cubic CoFeMoGe [F-43m, #216] by r2SCAN => bulk elastic modulus 230 GPa